Computed values

formula & case & functional & remark & mean Cr-N bond length [Å] & mean bridged Cr-Cr distance [Å] & shortest intermolecular H-H contact [Å] & shortest intermolecular C-H contact [Å] & shortest intermolecular C-C contact [Å] \\
\hline
solid Cr2(C11H19N2)4 (C11H19N2 has SMILES CC(C)(C)c1cc(C(C)(C)C)[n-]n1) & molecular solid, space group: P2/c, formula units per primitive cell: 4 & rev-vdW-DF2 & the crystal's bond lengths may be wrong, to judge by measurements & 2.003 & 2.433 & 2.25 & 2.93 & 3.59 \\